Simulation summary

Within HISS, a Se vacancy near the interface of amorphous HfO2 on monolayer WSe2 (monolayer WSe2 side of interface 2, 1.6 Å in, site with 3 W neighbours) (remark: one site in one model; the same calculation in HSE06 missed its lab check) is found to have a Fermi level at the 0/-1 charge-state crossover, relative to the monolayer WSe2 VBM of 1.14 eV and a Fermi level at the -1/-2 charge-state crossover, relative to the monolayer WSe2 VBM of 1.80 eV.